| Crystal | System | Method | Remark | Result |
|---|---|---|---|---|
| bare copper(111) | reaction Al(iBu)3 → C12H26Al* + H* (by C-H scission; Al(iBu)3 = triisobutylaluminium) at a full inhibitor layer of aniline (bound by aniline → C6H6N* + ½ H2; 5.4 per nm²), 1.48 nm² supercell | optB88-vdW//r2SCAN+rVV10 | not checked against measurements; a surface atom is drawn up, over an unknown barrier; other bonds change too | reaction energy (from the separated reactants to the adsorbed products) 0.52 eV |
| a-HfO2 (6.7 OH/nm²) | reaction O-H* + LaCp3 → O-La(C5H5)2* + CpH (LaCp3 = tris(cyclopentadienyl)lanthanum), 1.19 nm² supercell | r2SCAN+rVV10 | not checked against measurements; one patch of a glass that a learned potential made | reaction energy (from the separated reactants to the adsorbed products) -1.75 eV; reaction energy (from the separated reactants to the separated products) -1.22 eV; desorption energy of the gaseous product 0.53 eV |